{"compound": "MnPd2Pb", "space_group": "Fm-3m", "system": "+1.2% biaxial strain in the (001) plane", "method": "PBEsol", "magnetic moment per atom [μ_B/atom]": 1.0}
{"compound": "V4GeTe8", "space_group": "F-43m", "method": "HSE06", "largest local magnetic moment (spin contribution) [Bohr magnetons]": 2.083}
{"compound": "zinc oxide", "space_group": "R3m", "method": "LDA", "lowest q = 0 optical phonon frequency ν_opt (minus sign if imaginary) [1/cm]": 67.44}
{"compound": "Nb2Te", "space_group": "P4/nmm", "method": "HSE06+D3(BJ)", "remark": "without LO-TO splitting", "maximum zone-center phonon frequency (no LO-TO splitting) [1/cm]": 260}
{"compound": "RhPdZnGa", "space_group": "P4mm", "method": "HSE06", "remark": "doubtful: it includes the strain energy of another functional's geometry", "E_form [eV per atom]": -0.8}
{"compound": "Hf4CB3", "space_group": "Pm-3m", "method": "SevenNet-l3i5 (machine-learned potential)", "atomic volume [Å^3/atom]": 14}
{"compound": "La2Y2O4TeSe", "space_group": "Amm2", "method": "PBEsol", "lowest q = 0 optical phonon frequency ν_opt (minus sign if imaginary) [1/cm]": 61.63, "direction-averaged optical dielectric constant": 6.749, "mean long-wavelength refractive index": 2.598}
{"compound": "LiCuAl2Se4", "space_group": "I-42m", "method": "OFR2", "atomic volume [Å^3/atom]": 22}